DFT results

## ZrOs2 (P63/mmc)
r2SCAN results
theoretical electronic band gap: 0.00 eV
experiment: band gap = 0 eV (C14, a metal, no gap)

## Ca3Ga2P4 (C2/c)
HSE06 results
theoretical electronic band gap: 1.68 eV

## Hf3Ru2Tl2 (I4/mmm, No. 139)
r2SCAN results
theoretical electronic band gap: 0.00 eV

## Lu2ScAlO6 (P2_1/c, No. 14)
HSE06 results
theoretical electronic band gap: 6.53 eV